Simulation summary

Within PBEsol+DMFT, B₂GaMn₅ (I4/mcm, tetragonal) is found to have a largest lasting moment of a d shell in the paramagnet of 1.856 μB, a largest instantaneous moment of a d shell of 2.622 μB and a mass enhancement of the quasiparticles of 4.127. Within WC, a (10-10)-oriented Au₅Cu surface (P-62m, hexagonal) (8.5 Å thick) (remark: doubtful: it includes the strain energy of another functional's geometry) is found to have a surface energy of 1.2 J/m². Au₈Mo₃W (Imm2, orthorhombic) was studied in MACE-MPA-0 (machine-learned potential), where its highest zone-centre vibration of the computed cell equals 169.2 cm⁻¹ and its energy of mixing from MoAu2 and WAu2 in the Cmcm structure equals -2.901 meV/atom. A neutral Zn vacancy (8-fold site) in MgY3Zn4 (R-3m) (32-atom cell) was studied in r²SCAN+SOC, where its density of states within about 0.4 eV of the Fermi level equals 0.625 states/eV per atom.